At the PBE+D3(BJ) level, Ta on the W site (Ta_W) (next to 6 Se) in W2Se3Te in P3m1, no. 156 (substituted fraction x = 1/8) shows a lattice constant a of 3.352 Å, a lattice constant c of 12.88 Å, a mean distance from the doped site to its 6 nearest neighbours of 2.572 Å and a change in volume per atom of 0.485 %.
At the DFT-PBEsol level, C40 TaGe2 shows a lattice constant a of 4.942 Å, a lattice constant c of 6.730 Å, a density of 11.42 g/cm³, a mean distance to the nearest neighbour of 2.652 Å and a shortest distance between two atoms of 2.646 Å. Experimentally, TaGe2 (P6222) has a = 4.95, c = 6.74 Å (hexagonal) and a density of 11.392 g/cm³ (CrSi2 type, X-ray density).
At the DFT-PBE level, rock-salt CsF in Fm-3m, no. 225 shows a lattice constant a of 6.108 Å. In the lab, it shows a = 6.01 Å (cF8).
According to PBE+D3(BJ), Si on the Ga site (Si_Ga) in In3GaSe4 in P3m1, no. 156 (substituted fraction x = 1/4) has a lattice constant a of 3.975 Å, a lattice constant c of 16.56 Å, a mean distance from the doped site to its 4 nearest neighbours of 2.446 Å and a change in volume per atom of -0.179 %.
According to DFT-PBEsol, O on the N site (O_N) (next to 4 Sc and 2 Y) in YScN2 in P4/mmm, no. 123 (substituted fraction x = 1/16) has a lattice constant a of 3.316 Å, a lattice constant c of 4.658 Å, a mean distance from the doped site to its 6 nearest neighbours of 2.385 Å and a change in volume per atom of -0.226 %.
According to DFT-PBE, CdMnS2 in R3m, no. 160 (remark: not the ground state) has a lattice constant a of 4.092 Å, a lattice constant c of 19.91 Å, a density of 3.994 g/cm³, a mean distance to the nearest neighbour of 2.455 Å and a shortest distance between two atoms of 2.402 Å.
At the DFT-PBEsol level, CoAl7 in C2/m, no. 12 shows a lattice constant a of 17.74 Å, a lattice constant b of 2.837 Å, a lattice constant c of 4.733 Å, a density of 3.470 g/cm³, a mean distance to the nearest neighbour of 2.633 Å and a β of the conventional cell of 95.26 °.
According to DFT-PBEsol, a sheet of SnGeSe4 has a lattice constant a of 3.693 Å, a lattice constant b of 6.402 Å, a mean distance to the nearest neighbour of 2.592 Å, a height between the outermost atoms of 3.124 Å and a mean distance from Se to its 3 nearest neighbours of 2.634 Å.